First-principles data

Task: estimate the r2SCAN result for Cd3BiO8 (space group R-3m, no. 166) (remark: doubtful).
Answer: density of states N(E) averaged over approximately E_F ± 0.4 eV 1.272 states/eV per atom